DFT (r2SCAN) gives monoclinic Ag2Au2Bi (space group C2/m, monoclinic) an asymmetry parameter of the electric field gradient at Ag of 0.14, a Vzz(Au) of -4.46 ×10²¹ V/m², an asymmetry parameter of the electric field gradient at Au of 0.04, a magnitude of e²qQ/h at the Au site of 59.0 MHz and a highest Au NQR frequency of 29.5 MHz. r2SCAN with HSE06 band edges predicts that Pr on K's site in KBOF2 (space group P21/c) (site 4e at 0.35 0.72 0.85, in the growth that favours it most) (remark: further charges may be stable) has an energy of formation for net charge +1 with the electron chemical potential at the VBM of -0.98 eV. DFT (r2SCAN) gives hexagonal Y2PtSi3 (space group P6/mmm, hexagonal) a Vzz(Pt) of 16.8 ×10²¹ V/m², an asymmetry parameter of the electric field gradient at Pt of 0.00 and an asymmetry parameter of the electric field gradient at Si of 0.92. r2SCAN+U shifted to the HSE06 gap predicts that FrCuMnF6 (space group P-1) has a n(0) of 1.60, an electronic contribution to the dielectric constant of 2.57, a n(589 nm) of 1.64, a birefringence in the long-wavelength limit of 0.034, a birefringence (λ = 589 nm) of 0.037 and an Abbe number of 23. r2SCAN+rVV10 gives P-3m1 TiS2(0001) on P3121 GeO2(10-10) a work of separation of 0.25 J m⁻², a shortest interfacial contact distance of 3.18 angstrom and an interface dipole potential of -0.04 eV. r2SCAN with HSE06 band edges gives Ti incorporated on the Nb sublattice in langasite-type Ca3Al3NbSi2O14 (remark: further charges may be stable) a (-1/0) level relative to the valence band maximum of 1.68 eV and a (-1/0) level's depth below the conduction band minimum of 3.92 eV. DFT (r2SCAN) gives orthorhombic ZrTiMn (space group Imma, orthorhombic) a mean spins by Hirshfeld partitioning (Mn) of 3.07 μB. DFT (r2SCAN) predicts that orthorhombic V6FeRu (space group Cmmm, orthorhombic) has a Weiss constant θ of -1020 K. DFT (r2SCAN) predicts that tetragonal Ti2Pd2Au2InAl (space group P-4m2, tetragonal) has a magnitude of e²qQ/h at the Au site of 44.9 MHz and a highest Au NQR frequency of 22.6 MHz. r2SCAN+rVV10 with HSE06 band edges predicts that R-3m Bi(01-12) on I-42d SiO2(101) (remark: this method failed a lab check: a barrier's change between two metals on one substrate) has an n-type barrier height of 1.78 eV and a p-type barrier height of 6.04 eV. r2SCAN+rVV10 gives a film of tetragonal PdSe(001) on cubic CsCl(100) a work of separation of 0.33 J m⁻². r2SCAN+U+rVV10 gives triclinic RbHg2TiBr8 (space group P-1, triclinic) a Vzz(Hg) of -31.5 ×10²¹ V/m² and an asymmetry parameter of the electric field gradient at Hg of 0.60.